Calculated properties

According to strained cells' stresses (r2SCAN), chalcopyrite AlCuTe2 has a longitudinal modulus, as AMSET was given it of 92 GPa.
According to strained cells' stresses (r2SCAN+rVV10), HfGeO4 (space group I41/a, #88) has a longitudinal modulus, as AMSET was given it of 386 GPa.